Simulation summary

According to r2SCAN shifted to the HSE06 gap, CdMg2S3 [Fdd2] has an onset of direct absorption at 1 per μm of 3.60 eV, a calculated onset above band gap of 0.03 eV, an onset of direct absorption at 10 per μm of 4.46 eV, a direct absorption at 589 nm of 0.00 per μm and an efficiency of an ideal solar cell 0.5 μm thick by direct absorption of 0.9 %. According to r2SCAN+U, Ni3(PO4)2 [P21/c] has a calculated band gap of 3.5 eV. According to r2SCAN+U+rVV10 shifted to the HSE06 gap, MnI2 [P-3m1] has a refractive index at 589 nm (across c) of 2.29 and a refractive index at 589 nm (along c) of 2.23. At the r2SCAN level, Rh3MgB [Pm-3m] shows a mean Bader basin volume (Mg) of 5.6 Å³, a mean Bader basin volume (Rh) of 18.6 Å³ and a mean Bader basin volume (B) of 6.0 Å³.